LiSrAl3N4 in P-1, no. 2; r2SCAN meta-GGA; bulk over shear modulus: 1.41; longitudinal sound speed: 8.53 km/s; transverse sound speed: 5.15 km/s; mean sound speed: 5.69 km/s; Debye temperature: 751 K; minimum lattice thermal conductivity: 2.1 W/(m K)
VPd12Cu3 in P4/mmm, no. 123; r2SCAN meta-GGA; mean Bader basin volume (V): 9.8 Å³; mean Bader basin volume (Pd): 15.3 Å³; mean Bader basin volume (Cu): 11.2 Å³